Simulation summary

- O vacancy near the interface of SiO2 on Si0.25Ge0.75(001) at its own lattice constant, layer: amorphous SiO2, distance from interface 2: 1.6 Å, bonded atoms: 2 Si: HISS (remark: one site in one model; shallow levels aren't counted) stable charge across the gap of Si0.25Ge0.75 0.00 e